Simulation summary

ordered Hf0.2Zr0.8N in Immm, (010)-oriented surface, 9.1 Å thick; PBEsol (remark: doubtful); D(E) averaged from about 0.2 eV below to about 0.2 eV above EF: 0.469 states/eV per atom
Cd2AsCl in R3m, (11-20)-oriented surface, 6.6 Å thick; PBEsol; surface formation energy: 0.19 J m⁻²
ordered CuI0.75Cl0.25 in P-43m; PBEsol; mass density: 5.733 g/cc; mean NN distance: 2.432 angstrom; lattice parameter along the a axis: 5.791 angstrom; average nearest-neighbor distance around I (CN = 4): 2.563 angstrom; average nearest-neighbor distance around Cl (CN = 4): 2.353 angstrom
ordered BiSbSe1.5Te1.5 in C2/m, free-standing 2D crystal, 2 layers thick; r2SCAN+D4; cleavage energy Ecl: 0.26 J m⁻²
ordered Hf0.5Ti0.5O2 in I-4m2, (100)-oriented surface, 7.8 Å thick; PBEsol; surface formation energy: 0.77 J m⁻²
Cd3S2Se in P3m1, (11-20)-oriented surface, 8.5 Å thick; LDA; conduction band minimum below the vacuum level: 4.63 eV
KMnFeAs2 in Cmme, (110)-oriented surface, 9.7 Å thick; PET-OMat-S (machine-learned potential); surface formation energy: 0.81 J m⁻²
B1 SiC, N on the C site, on 1 of 27 sublattice sites; PBE (remark: doubtful: it includes the strain energy of another functional's geometry); substitution energy E_sub: -1.85 eV
BaSr2Ti3O9 in P4/mmm, neutral Ti vacancy (site 1 of 2), 30-atom cell, from the pure elements; r²SCAN (remark: doubtful: the cell's symmetry or starting geometry may have kept it from a lower structure); E_f: 16.25 eV
CaGa2As2 in R-3m, (11-20) surface, 4.0 Å film; MACE-MPA-0 (machine-learned potential); surface formation energy: 0.57 J m⁻²
VTaC2 in R-3m, W on the Ta site, on 1 of 7 sublattice sites; MACE-MPA-0 (machine-learned potential); substitution energy E_sub: 1.48 eV
rock-salt SrO in Fm-3m, (001) surface, 13.0 Å film; LAK; valence band maximum below the vacuum level: 3.86 eV